GGA-PBEsol gives lithium nickel dioxide in C2/m (pressurized to 10 GPa) a net spin moment of 0.25 μB/atom.

r²SCAN predicts that MgCo2O4 in Fd-3m has a net spin moment of 0.00 μB/atom.

GGA-PBEsol gives Pd2Co3 in R-3m ((001) in-plane biaxial strain of -0.8%) a net spin moment of 1.18 μB/atom.

r²SCAN gives Co4Cu3Al7 in P3m1 a net spin moment of 0.31 μB/atom.

r²SCAN predicts that rock-salt cerium monotelluride ((001) in-plane biaxial strain of +1.5%) has a net spin moment of 0.62 μB/atom.

LDA gives Co3SeSn2S in R3m a net spin moment of 0.09 μB/atom.

GGA-PBEsol gives Ba2SmCu3O7 in Pmmm (-1% biaxial strain in the (001) plane) a net spin moment of 0.35 μB/atom.

GGA-PBE predicts that HfNbTi2O8 in Pmmm has a net spin moment of 0.03 μB/atom.

LAK gives La2FeCoO6 in P-1 a net spin moment of 0.50 μB/atom.

HSEsol gives silver chromium disulfide in R3m ((10-11)-layered antiferromagnetic order) a net spin moment of 0.00 μB/atom.

PBE+U gives Cs5Fe3O6 in I-42d a net spin moment of 0.21 μB/atom.

LAK predicts that LuCo3B2 in P6/mmm (on the lattice of ScCo3B2) has a net spin moment of 0.19 μB/atom.

GGA-PBE predicts that calcite-type cobaltous carbonate (same cell size and shape as MnCO3) has a net spin moment of 0.00 μB/atom.

GGA-PBE gives iron digermanide in Fmmm ((110) in-plane biaxial strain of +1%) a net spin moment of 0.00 μB/atom.

PBEsol+U gives a 2D sheet of CoCrCl6 a net spin moment of 0.38 μB/atom.

r2SCAN+D3(BJ)-ATM gives Na4CuPdF8 in P-1 ((001) in-plane biaxial strain of +2.4%) a net spin moment of 0.07 μB/atom.

HSEsol predicts that Ca2HfRuO6 in P4/mmm (on the lattice of Sr2HfRuO6) (remark: doubtful) has a net spin moment of 0.21 μB/atom.

GGA-PBEsol gives Ag2CoSn in Fm-3m a net spin moment of 0.36 μB/atom.

PBE+U predicts that Gd3Au3Ga8 in Immm has a net spin moment of 1.54 μB/atom.

GGA-PBEsol gives Fe2Co3Ni3 in Pmmm ((001) in-plane biaxial strain of +4.5%) a net spin moment of 1.48 μB/atom.

GGA-PBEsol predicts that BaMnSb2 in I4/mmm (uniaxial ε_[110] = +1.5%, ε_⊥ = 0) has a net spin moment of 0.00 μB/atom.

LDA+U predicts that LiErTa in P63/mmc has a net spin moment of 0.86 μB/atom.

GGA-PBEsol gives nickel in Fm-3m (uniaxial strain ε = -2.25% along [110]) a net spin moment of 0.65 μB/atom. Experiment gives unstrained Ni (Fm-3m) a saturation moment per atom of 0.616 μB (near 0 K).

PBE+U gives Ag2InVF7 in Imma a net spin moment of 0.25 μB/atom.

GGA-PBE gives TiVO4 in Cmmm ((100) in-plane biaxial strain of +1.5%) a net spin moment of 0.17 μB/atom.

r²SCAN predicts that Fe3GaO in Pm-3m has a net spin moment of 1.34 μB/atom.

r²SCAN gives MnZnSi2O6 in C2/c a net spin moment of 0.00 μB/atom.

LDA (VWN) gives Ir2NiCu in P-6m2 a net spin moment of 0.00 μB/atom.

GGA-PBE predicts that EuPdRuAs2 in P4/nmm has a net spin moment of 1.36 μB/atom.

GGA-PBE gives ScZrVMn in Pmmm (remark: not the ground state) a net spin moment of 1.22 μB/atom.

HSE03 gives HfMoV2O8 in P2 a net spin moment of 0.33 μB/atom.

r²SCAN gives MoReSe3Te in P3m1 (at 1.5 GPa) a net spin moment of 0.16 μB/atom.